First-principles data

Crystal, Case, Functional, Remark, Result
B-O bond cleavage in B(OH)2-OSi(OH)3 (a borosilicate glass cluster model) by F⁻ in aqueous solution, "no added explicit waters, c(etchant) = 1 mol dm⁻³, via an associative pathway", PBE0-D3(BJ)/SMD//B3LYP-D4, this method missed its lab check; the change with temperature is unreliable; with so few waters the barrier may be far off, log10(k_Eyring/s⁻¹) per bond at 80 °C with 1 mol/L etchant 0.2
Ta-O bond breaking by HCl(aq) in Ta2O5 modeled as a TaO(OH)2-OTaO(OH)2 cluster, "3 additional explicit water molecules, 1 M preassociated etchant, incoming ligand binds to the metal first", PBE0-D3(BJ)/SMD//B3LYP-D4, "this method missed its lab check; the change with temperature is unreliable; rough, as its top isn't a saddle; the metal has fewer neighbors than in many solids, so may react far more easily than its film; the metal may hold too few waters; ωB97M-V's barriers on metals are below measured ones; forms with a further bridge, which can be much lower, were left out", log10 of the Eyring rate constant per bond (s⁻¹) at 80 °C and 1 M preassociated etchant 4.0
hydrolysis of the Si–O bond of Si(OH)3-OH in aqueous solution, "pure water, 2 explicit water molecules added, via the associative pathway", PBE0-D3(BJ)/SMD//B3LYP-D4, this method missed its lab check; the change with temperature is unreliable, common logarithm of the transition-state theory (TST) rate per bond per second in pure water at 80 °C -2.2; common logarithm of the transition-state theory (TST) rate per bond per second in pure water at 160 °C -1.2
the aqueous cleavage of the Ge-O bond of Ge(OH)3-OGe(OH)3 (a cluster model of GeO2) by H3PO4, "no further explicit waters, etchant at 1 mol/L, associative path", PBE0-D3(BJ)/SMD//B3LYP-D4, this method missed its lab check; the change with temperature is unreliable, log10(k_Eyring/s⁻¹) per bond at 80 °C with 1 mol/L etchant 6.7; log10(k_Eyring/s⁻¹) per bond at 160 °C with 1 mol/L etchant 6.8
the aqueous cleavage of the Si-O bond of SiH(CH3)2-OSiH3 (a cluster model of a silylated oxide or low-k film) by OH⁻, "3 further explicit waters, etchant at 1 mol/L, associative path", LC-ωPBE-D3(BJ)/SMD//B3LYP-D4, this method missed its lab check; the change with temperature is unreliable, log10(k_Eyring/s⁻¹) per bond at 80 °C with 1 mol/L etchant 2.0
"wet HF etch of the Si-O bond in SiH(CH3)2-OSiH3, a cluster representing a silylated oxide or low-k film", "associative attack at 1 molar etchant, with 3 more water molecules included explicitly", LC-ωPBE-D3(BJ)/SMD//B3LYP-D4, this method missed its lab check; the change with temperature is unreliable, log10(k_Eyring/s⁻¹) per bond at 80 °C with 1 mol/L etchant -1.6
"aqueous-phase rupture of the Zr–N linkage in ZrF3-NH2, a molecular model of surface-oxidised zirconium nitride, by H2O2 whose O–O bond stays unbroken", "3 additional explicit waters, etchant concentration 1 mol/L, via initial coordination of the entering group to the metal", PBE0-D3(BJ)/SMD//B3LYP-D4, "this method missed its lab check; the change with temperature is unreliable; the metal has fewer neighbors than in many solids, so may react far more easily than its film; the metal may hold too few waters; ωB97M-V's barriers on metals are below measured ones", log10(k_Eyring/s⁻¹) per bond at 80 °C with 1 mol/L etchant 4.4
"Si(OH)2F-CH3 + H2O2 reaction in water (Si–C bond oxidation, low-k OSG cluster model)", "reactants plus 3 explicit H2O, etchant conc. 1 M, multistep oxidative route", LC-ωPBE-D3(BJ)/SMD//B3LYP-D4, this method missed its lab check; the change with temperature is unreliable, log10(k_Eyring/s⁻¹) per bond at 80 °C with 1 mol/L etchant -15.8
the aqueous cleavage of the Si-Si bond of SiH3-SiH3 (a cluster model of silicon) by water, "1 further explicit water, in pure water, direct path with no adduct", PBE0-D3(BJ)/SMD//B3LYP-D4, this method missed its lab check; the change with temperature is unreliable, common logarithm of the transition-state theory (TST) rate per bond per second in pure water at 80 °C -10.6; common logarithm of the transition-state theory (TST) rate per bond per second in pure water at 160 °C -7.4
"aqueous cleavage of the Ga-O bond of Ga(OH)2(H2O)-OIn(OH)2(H2O) (a cluster model of an oxide of In, Ga, Zn or Sn, such as IGZO or ITO) by HF with H3O⁺", "3 additional explicit water molecules, 1 M preassociated etchant, incoming ligand binds to the metal first", r2SCAN-D4/SMD//B3LYP-D4, "this method missed its lab check; the change with temperature is unreliable; the metal has fewer neighbors than in many solids, so may react far more easily than its film; the metal may hold too few waters; ωB97M-V's barriers on metals are below measured ones; forms with a further bridge, which can be much lower, were left out", log10 of the Eyring rate constant per bond (s⁻¹) at 80 °C and 1 M preassociated etchant 8.3
the aqueous oxidation of the Si-Si bond of SiH-Si under the dimer of a nine-atom cage cut from Si(100) and capped with H (a cluster model of silicon) by peracetic acid, "3 further explicit waters, etchant at 1 mol/L, multistep oxidation", ωB97M-V/C-PCM//B3LYP-D4, this method missed its lab check; the change with temperature is unreliable, log10(k_Eyring/s⁻¹) per bond at 80 °C with 1 mol/L etchant -6.3
H3PO4 attack on cluster-modeled low-k organosilicate (Si(OH)2F-CH3) in water with Si-C bond rupture, "associative attack at 1 molar etchant, with 3 more water molecules included explicitly", PBE0-D3(BJ)/SMD//B3LYP-D4, this method missed its lab check; the change with temperature is unreliable, log10(k_Eyring/s⁻¹) per bond at 80 °C with 1 mol/L etchant -12.5; log10(k_Eyring/s⁻¹) per bond at 160 °C with 1 mol/L etchant -9.9